Simulation summary

Task: estimate the optB86b-vdW result for a bilayer of α-In2Se3-type Ga2S3 (fourfold side down) on α-In2Se3-type Ga2S3 (fourfold side up) in AcBbA AcCbA stacking (stacking written from the bottom layer up, anion sites capitalized) (remark: not checked against measurements; sensitive to the choice of valence shells).
Answer: energy relative to AcBbA BaAcB stacking 67.44 meV per unit cell and interlayer spacing between the facing atomic planes 3.755 Å